Calculated properties

HSE06 hybrid DFT gives RhSSn (P21/c, monoclinic) a computed band gap of 0.55 eV. HSE06 hybrid DFT predicts that MnHfI6 (P-31c) has a computed band gap of 2.82 eV. HSE06 hybrid DFT gives ClSbSr2 (R-3m, rhombohedral) a computed band gap of 1.58 eV. HSE06 hybrid DFT predicts that ordered PbZr0.75Ti0.25O3 (Pm, monoclinic) has a computed band gap of 3.89 eV. HSE06 hybrid DFT gives CuHg2GaS4 (I-4) a computed band gap of 0.98 eV. HSE06 hybrid DFT predicts that CaGe2O5 (Pbam) has a computed band gap of 4.88 eV. an optimally tuned hybrid gives α-Mg3N2 a computed band gap of 3.18 eV. Measurements on it find a band gap of 2.8 eV (anti-bixbyite). HSE06 hybrid DFT gives C2DyKO6 (C2/c, monoclinic) (remark: 4f levels left out) a computed band gap of 6.29 eV. HSE06 hybrid DFT predicts that Cu2HgS2Se2Sn (C2, monoclinic) has a computed band gap of 0.51 eV. HSE06 hybrid DFT predicts that CaCd4O5 (I4/m, tetragonal) has a computed band gap of 1.63 eV. r2SCAN meta-GGA predicts that B3Pd5 (I4/mcm, tetragonal) has a computed band gap of 0.00 eV. DD-RSH-CAM with spin-orbit coupling gives BaF8Y2 (C2/m, monoclinic) a computed band gap of 13.11 eV. HSE06 hybrid DFT predicts that AgAl2CuS4 (I-42m, tetragonal) has a computed band gap of 2.53 eV. r2SCAN+rVV10 predicts that Be3Te4Zn (P-43m, cubic) has a computed band gap of 2.21 eV. HSE06 hybrid DFT predicts that In2MgN2 (R-3m, rhombohedral) has a computed band gap of 1.11 eV. DD-r2SCANH with spin-orbit coupling gives ZrPdSn (F-43m) a computed band gap of 0.70 eV.